First-principles data

Within rev-vdW-DF2, CH$_{3}$CH$_{2}$OH* → CH$_{3}$CHOH* + H* on Rh(111) precovered with 3.0 CH$_{2}$CHCH$_{2}$/nm² (lateral cell area: 1.01 nm²) (remark: this method missed its lab check on clean surfaces' barriers; it binds differently on the clean surface) is found to have an energy of the transition state less that on the clean surface, both relative to the gas of 0.19 eV.
the ALD surface step Ru(CO)$_{5}$* + O* → Ru(CO)$_{4}$* + CO$_{2}$* on Ru(0001) with 5.0 nm⁻² of preadsorbed O (lateral cell area: 1.59 nm²) was studied in optB88-vdW//rev-vdW-DF2 (remark: the same calculation in rev-vdW-DF2 missed its lab check on clean surfaces' barriers; the barrier may be far too high, as the path may not begin at the reactant's lowest pose; the clean surface was searched harder than the layer; the clean surface's cell may differ in width; the clean surface's value is doubtful), where its energy of the transition state less that on the clean surface, both relative to the gas equals 2.18 eV.
Within rev-vdW-DF2, the ALD surface step H$_{2}$O$_{2}$* + O* → OOH* + OH* on Mo(110) with 10.7 nm⁻² of preadsorbed O (lateral cell area: 1.12 nm²) (remark: this method missed its lab check on clean surfaces' barriers; the layer has a lower arrangement that the search missed; the layer rearranges into a higher form than its reference, and a lower one may exist; only an estimate, as no saddle converged; the clean surface's value is doubtful) is found to have an energy of the transition state less that on the clean surface, both relative to the gas of 0.63 eV.
Within rev-vdW-DF2, Ir(hfac)(CO)$_{2}$* → Ir(hfac)(CO)* + CO* on Ir(111) with 11.2 Al atoms nm⁻² preadsorbed (1.61 nm² cell, hfac: hexafluoroacetylacetonate) (remark: this method missed its lab check on clean surfaces' barriers; the surface itself rearranges; the search may have missed a lower arrangement of the layer; it binds differently on the clean surface) is found to have an energy of the transition state less that on the clean surface, both relative to the gas of -2.31 eV.